a Ga dangling bond (backed by three N) near the interface of SiO2 on the polar faces of GaN, 0.7 Å into the GaN from interface 1, the Ga face, (0001), of GaN against SiO2, total charge 0, reaction: Ga• + HCl → Ga-Cl + H by RPBE (remark: one path at one site in one model; the released atom ends up bonded, not free; an end point may not be fully relaxed; more than one step, with one saddle converged; not checked against measurements) -> relative energy of the transition state (zero: separated neutral dangling bond and HCl gas molecule) 2.11 eV